Simulation summary

We ran r2SCAN+rVV10 on amorphous Ge67Ta16Ti10Al7 oxide (remark: a learned potential made the glass) and found that its density is 4.429 g/cm³, its Young's modulus is 63.589 GPa, its mean coordination of the cations is 4.452, its mean bond length is 1.803 Å and its formation energy is -2.182 eV/atom. We ran r2SCAN+rVV10 on amorphous In74Si20Ga6 oxide (remark: a learned potential made the glass) and found that its density is 5.909 g/cm³, its Young's modulus is 94.523 GPa, its mean coordination of the cations is 5.152, its mean bond length is 2.056 Å and its formation energy is -2.063 eV/atom.